DFT results

We ran rVV10 on an atomically thin sheet of Bi3SbTe6 (Cm) (3 layers) (remark: doubtful) and found that its E_vac − E_CBM is 4.8 eV.

We ran PBE0@PBE on the (010) surface plane of ordered Ge0.5Si0.5O2 (Cmmm) (6.2 Å film) and found that its ionization potential (IP) is 9.7 eV.

When V_Al⁰ (9-fold site) in intermetallic CoAuAl3 (P3m1) (30-atom cell) is calculated with DFT (PBE), the average DOS within approximately ±0.4 eV of the Fermi level is 0.357 states/eV per atom.

We ran PET-MAD-S 1.6 (machine-learned potential) on the (11-20) surface of SrCdF4 (R-3m) (4.0 Å film) and found that its surface energy per unit area is 0.5 J/m².

We ran DFT-LDA on the (111) surface plane of fcc ruthenium (17.6 Å film) and found that its average DOS within approximately ±0.2 eV of the Fermi level is 1.234 states/eV per atom.

When V_N⁰ (next to 6 Zr) in TiZr2N3 (titanium zirconium nitride) (P-3m1) (24-atom cell) is calculated with DFT (PBE), the mean outward NN displacement Δr around the defect is 0.036 Å and the maximum host-atom displacement is 0.036 Å.

Experiment gives Pt2Ge (P-62m) a = 6.683, c = 3.527 Å (Fe2P type). When Fe2P-type Pt2Ge (P-62m) is calculated with DFT (PBEsol), the a is 6.786 Å, the lattice parameter c is 3.432 Å, the crystallographic density Dx is 16.84 g/cm^3, the mean distance to the closest neighbouring atom is 2.484 Å and the minimum atomic pair distance r_min is 2.435 Å.

When Cs2Se3 (cesium selenide) (Cmc21) is calculated with DFT (PBEsol), the ΔHf is -0.8 eV/atom.

When V_In⁰ in ordered InSb0.75As0.25 (P-43m) (32-atom cell) is calculated with DFT (PBE), the mean outward NN displacement Δr around the defect is -0.400 Å and the maximum host-atom displacement is 0.455 Å.

We ran PET-OMAD-S (machine-learned potential) on the (11-20) surface plane of PbSi5 (lead silicide) (P3m1) (4.0 Å film) and found that its surface energy per unit area is 0.9 J/m².

We ran PBEsol+D3(BJ) on an atomically thin sheet of gold(I) bromide (AuBr) (P42/ncm) (1 layer) and found that its ionization potential (IP) is 5.3 eV.

When Nb_Mo⁰ in MoNbN2 (molybdenum niobium nitride) (P-6m2) (36-atom cell, from the pure elements) is calculated with PET-OMat-S (machine-learned potential), the E_form is -2.0 eV.